{"formula": "magnesium cadmium zinc oxide Mg2CdZnO4", "sg": "R3m, No. 160", "xc": "MGGAC", "conduction-band effective mass [m_0]": 0.31}
{"formula": "Zr2GaP", "sg": "R-3m", "xc": "PBEsol", "volume per atom [Å³ per atom]": 18.8}
{"formula": "silver gallium bromide AgGaBr4", "sg": "C2, No. 5", "xc": "HSE06", "volume per atom [Å³ per atom]": 36.4}
{"formula": "CaYCuAg", "sg": "F-43m", "xc": "MACE-MPA-0 (machine-learned potential)", "volume per atom [Å³ per atom]": 23.3}
{"formula": "Na2Ga2O2SSe", "sg": "Pm", "case": "+2% biaxial strain in the (001) plane, other dimensions held", "xc": "HSE06", "calculated min. direct gap [eV]": 3.517}
{"formula": "Al4P3As", "sg": "I-42m, No. 121", "case": "-1.2% [001] uniaxial strain", "xc": "HSE06", "calculated energy gap [eV]": 2.08}
{"formula": "FeK2GeTe4", "sg": "I-42m, No. 121", "xc": "M06-SX", "net magnetization [μB/atom]": 0.50}
{"formula": "yttrium zirconium scandium phosphide Y2ZrScP2", "sg": "Immm, No. 71", "case": "under biaxial strain of -0.8% in the (001) plane", "xc": "r²SCAN", "min. optical phonon freq. at Γ (imag. as negative) [cm-1]": 125.6}
{"formula": "B20 AlPd", "xc": "r²SCAN", "remark": "without LO-TO splitting", "ω_max(Γ) [cm-1]": 339}
{"formula": "zirconium manganese cobalt germanide ZrMnCoGe", "sg": "F-43m, No. 216", "case": "at the lattice parameters of TiMnCoGe", "xc": "r²SCAN", "net magnetization [μB/atom]": 0.00}
{"formula": "Pt-Ni compound Pt7Ni2", "sg": "P-31m, No. 162", "case": "at a pressure of 5 GPa", "xc": "PBEsol", "DOS near E_F (about ±0.2 eV) [states/eV per atom]": 1.566, "largest on-site spin moment [μ_B]": 0.848}
{"formula": "barium tin sulfide Ba2SnS3", "sg": "C2/c, No. 15", "xc": "r²SCAN", "volumetric mass density [g/cc]": 4.394, "⟨d_NN⟩ [angstrom]": 2.923, "lattice parameter a [angstrom]": 13.89, "cell parameter along the b axis [angstrom]": 6.365, "c [angstrom]": 8.822, "conventional unit cell angle β [°]": 108.5}